Calculated properties

Calculations on polar orthorhombic (Pca21) Hf0.5Zr0.5O2 with Ga on 6.25% of the cation sites, Sc on 6.25% of the cation sites and compensating vacancies on 3.12% of the O sites (stress-free, one quasi-random Hf14Zr14Ga2Sc2O62 cell) with HSE06 (remark: the polar phase is strongly distorted; a more distorted form of the stress-free polar phase is lower) yield a mean static permittivity (at fixed strain) of 23.9, a static permittivity along the long axis a (at fixed strain) of 19.8, a static permittivity along b (at fixed strain) of 24.0 and a static permittivity along the polar axis c (at fixed strain) of 27.8. Calculations on polar orthorhombic (Pca21) HfO2 with La on 6.25% of the cation sites, compensating vacancies on 1.56% of the O sites and uncompensated vacancies on 1.56% of the O sites (stress-free, one quasi-random Hf30La2O62 cell) with PBEsol (remark: not checked against measurements; the gap is narrow, which makes responses unsure) yield a mean static permittivity (at fixed strain) of 24.9, a mean optical permittivity of 6.11, a static permittivity along the long axis a (at fixed strain) of 22.2, a static permittivity along b (at fixed strain) of 27.3 and a static permittivity along the polar axis c (at fixed strain) of 25.4. With r2SCAN+rVV10 with PBEsol's Born charges and ε∞, we obtain for the perovskite phase of GdScO₃ (-3% biaxially strained (001) film, P21/m structure, pseudo-cubic axes a ≤ b, single-domain fixed-strain response at 0 K) (remark: not checked against measurements) a mean static permittivity of 24.9, a static permittivity normal to the film of 29.5, a static permittivity along a of 19.1, a static permittivity along b of 26.2 and a static permittivity along c of 29.4. Calculations on Y-doped tetragonal ZrO₂ (P42/nmc, 6.25% cation substitution, 1.56% of O sites vacant for charge compensation) with dopants sequentially filling adjacent cation planes perpendicular to the b axis of the polar phase (Zr₃₀Y₂O₆₃ cell at its equilibrium lattice parameters) with HSE06 (remark: the same calculation in r2SCAN+rVV10 missed its lab check) yield a mean static permittivity (at fixed strain) of 45.5, a lowest principal static permittivity (at fixed strain) of 20.7, a middle principal static permittivity (at fixed strain) of 57.6 and a highest principal static permittivity (at fixed strain) of 58.3. Calculations on Mg-doped monoclinic Hf₀.₅Zr₀.₅O₂ (P21/c) with Mg on 3.12% of cation sites and charge-compensating vacancies on 1.56% of O sites (film constrained in plane to the (111) net of the polar phase, biaxially strained by +1%, own lowest-energy orientation, alloy modeled by one Zr₁₆Hf₁₅MgO₆₃ SQS) with r2SCAN (remark: not checked against measurements) yield a mean static permittivity (at fixed strain) of 19.8, a static permittivity normal to the film (at fixed strain, with its long axis at about 55° to the film's normal, its twofold axis at about 55° to the film's normal and the normal within its obtuse angle) of 21.4, a mean optical permittivity of 4.80, a lowest principal static permittivity (at fixed strain) of 17.1, a middle principal static permittivity (at fixed strain) of 20.5 and a highest principal static permittivity (at fixed strain) of 21.7. Calculations on polar Pca2₁ HfO₂ containing Sr on 3.12% of cation sites together with compensating O-site vacancies on 1.56% of O sites ((111) film, +3% biaxial strain, one Hf₃₁SrO₆₃ SQS) with r2SCAN (remark: not checked against measurements) yield a mean static permittivity (at fixed strain) of 28.0, a static permittivity normal to the film (at fixed strain) of 25.0, a mean optical permittivity of 4.61, a static permittivity along the long axis a (at fixed strain) of 21.2, a static permittivity along b (at fixed strain) of 29.1 and a static permittivity along the polar axis c (at fixed strain) of 33.6. Calculations on monoclinic (P21/c) HfO2 with Y on 12.5% of the cation sites and compensating vacancies on 3.12% of the O sites (clamped to the polar phase's (111) plane at +2% biaxial strain, in its own lowest orientation, one quasi-random Hf28Y4O62 cell) with LDA (remark: not checked against measurements) yield a mean static permittivity (at fixed strain) of 18.0, a static permittivity normal to the film (at fixed strain, with its long axis at about 55° to the film's normal, its twofold axis at about 55° to the film's normal and the normal within its obtuse angle) of 18.4, a mean optical permittivity of 4.98, a lowest principal static permittivity (at fixed strain) of 15.8, a middle principal static permittivity (at fixed strain) of 18.6 and a highest principal static permittivity (at fixed strain) of 19.6. With LDA, we obtain for monoclinic (P21/c) HfO2 with Mn on 6.25% of the cation sites and compensating vacancies on 3.12% of the O sites (stress-free, one quasi-random Hf30Mn2O62 cell) a mean static permittivity (at fixed strain) of 17.1, a lowest principal static permittivity (at fixed strain) of 14.7, a middle principal static permittivity (at fixed strain) of 17.8 and a highest principal static permittivity (at fixed strain) of 18.8.